With r2SCAN+rVV10, we obtain for HfO2:Si (Pca2₁, Si on 6.25% of cation sites) ((111) film at +1% biaxial strain, one quasi-random Hf30Si2O64 cell) a mean Born effective charge of Si of 4.37 e, a mean Born effective charge of Hf of 5.18 e and a mean Born effective charge of O of -2.57 e. With r2SCAN+rVV10, we obtain for tetragonal P42/nmc Hf0.5Zr0.5O2 with Si substituting 6.25% of the cations (clamped to the polar phase's (001) plane at +2% biaxial strain, in its own lowest orientation, one quasi-random Hf15Zr15Si2O64 cell) (remark: the tetragonal cell is distorted, and is tetragonal only on average) a mean Born effective charge of Si of 3.92 e, a mean Born effective charge of Hf of 5.16 e, a mean Born effective charge of Zr of 5.23 e and a mean Born effective charge of O of -2.56 e.